Compound; System; Theory; Remark; Rh 3d5/2 binding energy (referenced to the Fermi level, calibrated to one measured line) [eV]; Rh 3d5/2 chemical shift referenced to the substrate's own Rh 3d5/2 line [eV]; Rh 3d5/2 CLS in the initial-state approximation, relative to the substrate peak [eV]; Relaxation contribution to the Rh 3d5/2 chemical shift with respect to the substrate peak [eV]
uncovered (111) face of rhodium; "surface Rh atom (bonded to 9 Rh, and to C and Al of the adsorbate; 0.2 Å above the adsorbate-free surface's top heavy atom; one of 2 alike) beside intact adsorbed AlHMe2, areal coverage of 1.01 per square nanometer"; r2SCAN ΔSCF on r2SCAN+rVV10 geometries; "its lab check passed, but had no case like this; at best metastable, as a reacted form is lower"; 307.21; -0.01; -0.30; 0.29